Computed values

the aqueous oxidation of the Ge-H bond of GeH2(SiH3)-H (a cluster model of SiGe) by H2O2 with NH3, 3 further explicit waters, etchant at 1 mol/L, its parts already together, one-step oxidation; ωB97M-V/SMD//B3LYP-D4 (remark: this method missed its lab check; the change with temperature is unreliable; B3LYP-D4 and ωB97M-V disagree, so the saddle may be misplaced; probably too high, as this functional overestimates saddles with a long O-O bond; ωB97M-V's barriers for Ge and SiGe are far above those from measured etch rates); largest free energy barrier at 80 °C measured from the reactants or any preceding minimum 169.0 kJ mol⁻¹; base-10 logarithm of the per-bond Eyring rate in s⁻¹ at 80 °C and a pre-associated etchant concentration of 1 mol L⁻¹ -12.1
amorphous SiO₂ surface with 1.4 free OH/nm², etch step (*O)3Si(OH) + HF(g) + NH3(g) → (*O)2SiF(OH) + *OH + NH3(g) (HF breaking the Si-O back bond, with NH3 as the proton's relay), reaction site: Si, initial bonds to O: 1.62, 1.64, 1.64 and 1.66 Å, bond broken: 1.66 Å, cell area: 1.45 nm²; r2SCAN+rVV10 (remark: one patch of a glass that a learned potential made; one site of one small amorphous model; the surface is metastable, as it has a lower form); newly formed Si–F bond distance in the product state 1.59 Å; newly formed O–H bond distance in the product state 0.96 Å